Computed values

| Compound | Case | Theory | Remark | Result |
|---|---|---|---|---|
| CoCp2 adsorbed on Si(100)-(2×1), with one OH and one H on each dimer, and every OH on the same side of the row | coverage 0.85 per nm², intact | RPBE-D3//r²SCAN+rVV10 | not checked against measurements; the gap nearly closes, so it's sensitive to the cell and method | adsorption energy (negative if bound) -0.59 eV |
| clean (0001) surface of ruthenium | Br atom (bonded to Hf, and to 3 Ru of the surface; one of 2 alike) of intact adsorbed HfBr4, adsorbed at a surface density of 0.99 × 10¹⁴ per cm² | r²SCAN ΔSCF on r²SCAN+rVV10 geometries | not checked against measurements | core-level Br 3d5/2 binding-energy shift (relative to Br bonded to Hf in gaseous HfBr4, after adding the adsorbate-free surface's work function) -1.43 eV; initial-state part of the Br 3d5/2 shift (relative to Br bonded to Hf in gaseous HfBr4, after adding the adsorbate-free surface's work function) 1.34 eV; final-state (screening) part of the Br 3d5/2 shift (relative to Br bonded to Hf in gaseous HfBr4, after adding the adsorbate-free surface's work function) -2.77 eV |
| Mo(110) slab with a p(2×1) array of O adatoms in threefold-coordinated hollows (½ monolayer) | C atom (bonded to H, 2 C and Hf; one of 10 alike) of intact adsorbed HfCp2Me2, adsorbed at a surface density of 0.89 × 10¹⁴ per cm² | PBEsol ΔSCF on r²SCAN+rVV10 geometries | not checked against measurements; at best metastable, as a reacted form is lower; the hole is probably overscreened in this small cell; a charge-transfer final state, so the main line may lie higher | core-level C 1s binding-energy shift (relative to C bonded to H, 2 C and Hf in gaseous HfCp2Me2, after adding the adsorbate-free surface's work function) 0.25 eV |
| amorphous phase of InGaZnO4 (270 K/ps quench) | O atom (bonded to 1 Ga and 2 Zn; 1.99 Å from the defect) at an O vacancy holding two H (charge +2; as one H on metal and a hydroxyl; the missing O was bonded to 2 In, 1 Ga and 1 Zn; nearest metals Ga at 1.7 Å, Zn at 2.2 Å, In at 2.3 Å, In at 2.3 Å and In at 3.7 Å) | r²SCAN | such values missed their lab check; a learned potential made the glass | quadrupole coupling C_Q of ¹⁷O 4.52 MHz; field-gradient asymmetry η 0.73 |
| gas-phase reaction e + BH(AsH3) → AsH3⁺ + BH + 2e | - | ωB97M-V//ωB97X-D3(BJ) | not checked against measurements; a ground state's spin is unsure; a species has a lower, rearranged form; the neutral has a lower form | thermochemical threshold energy at 0 K 9.88 eV |
| amorphous In-Ga-Zn oxide (In:Ga:Zn = 10:1:1) | O atom (neighbours Zn at 1.91 Å (which has 4 O), In at 2.04 Å (5 O), In at 2.10 Å (5 O); 3.45 Å from the defect) at an O vacancy holding one H (charge -1; as H on metal; the missing O was bonded to 2 In and 1 Ga; nearest metals Ga at 2.0 Å, In at 2.7 Å, In at 3.0 Å, In at 3.1 Å and In at 3.4 Å) | HSE06 ΔSCF on r²SCAN geometries | not checked against measurements; a learned potential made the glass; it may ionize in a larger cell; metals trap two of the electrons, and in HSE06 such forms are almost never as stable as charge +1; includes a lasting rearrangement of the glass; without the cell's charged background, about 0.2 eV higher per unit of positive charge | core-level O 1s binding-energy shift (relative to its element's mean in the defect-free film) -0.37 eV |
| CH3CC(ads) → CH3(ads) + C2(ads) on RuAl(100) with Al termination | - | rev-vdW-DF2 | not checked against measurements | reaction energy (each species adsorbed separately) 0.25 eV |
| dried a-SiO2 with strained, exposed Si sites and 1.4 free OH/nm² | reaction HfCl4 → HfCl3* + Cl* at a full inhibitor layer of aniline (bound by aniline → C6H6N* + H*; 1.4 per nm²), 1.45 nm² periodic slab model | HSE06-D3(BJ)//r²SCAN+rVV10 | not checked against measurements; one patch of a glass that a learned potential made; the slab has a lower form | reaction energy (from the separated reactants to the adsorbed products) -0.67 eV |